Calculated properties

ordered Cd0.5Hg0.5Se [P-4m2]
functional: DFT (r2SCAN)
Debye temperature derived from elastic moduli: 159.7 K

Tl2CdTiTe4 [I-42m]
functional: PET-MAD-S 1.6 (machine-learned potential)
remark: without LO-TO splitting
highest optical phonon frequency at Γ: 266 cm⁻¹